First-principles data

With LDA, we obtain for the (101) ZnRu4Ti5 surface [P4/mmm, No. 123] (9.0-Å-thick slab) a density of states within about 0.2 eV of the Fermi energy of 0.637 states/eV per atom. Calculations on the (010) Ni5Ru surface [Pmmn, No. 59] (7.5-Å-thick slab) with r²SCAN+rVV10 yield a total magnetic moment per atom of 0.95 μ_B/atom. Calculations on a neutral He interstitial in Yb3Pd4 [R-3] (28-atom cell, Pd-rich) with r2SCAN (remark: doubtful: it includes the strain energy of another functional's geometry) yield an E_form of 1.71 eV. Calculations on the (100) Ag5MgSr surface [I-4m2, No. 119] (10.8-Å-thick slab) with HISS yield a calculated VBM–CBM gap of 0.00 eV. Calculations on the (100) surface of WCrB [Immm] (9.1 Å film) with r2SCAN yield a work function of 4.52 eV. With r2SCAN, we obtain for Fe3Ti2Sb2 [R3m, No. 160] (remark: doubtful) a CBM effective mass of 3.40 m₀. Calculations on a (001) film of MoCoNi2 (about 8 Å thick ({0001} on the underlying hexagonal axes), with Pt for the outermost Co) with PBEsol yield a work function of 5.36 eV. Calculations on the (100) surface of YCuO3 [Pnma] (9.3 Å film) with PBEsol+U yield an electron affinity of 5.52 eV. Calculations on GaBa2Se [P21/m, No. 11] with OFR2 yield a calculated VBM–CBM gap of 0.00 eV. Calculations on CaGe2O5 [Pbam, No. 55] with vdW-DF-cx (remark: doubtful: it includes the strain energy of another functional's geometry) yield a formation energy from the elements of -2.24 eV atom⁻¹. With PBEsol, we obtain for a neutral Pd vacancy (site 5 of 5) in Pd12CuSb3 [P4/mmm] (32-atom cell, from the pure elements) an E_form of 0.93 eV. With HSEsol, we obtain for GaAu2Ba5 [I4/mcm, No. 140] a density of states within about 0.4 eV of the Fermi energy of 0.841 states/eV per atom.